First-principles data

1. AlN (P63mc), ordered substitutional alloy with Sb occupying 1/8 of the N sites, hexagonal wurtzite, P3m1-symmetric Al8N7Sb cell with no net charge, stretched along [0001], free of lateral and shear stress: r2SCAN distance between the Al-N neighbours that the load stretches most (at 9.4% tensile strain) 2.372 Å, distance between the Al-N neighbours that the load stretches most (at 10% tensile strain) 2.458 Å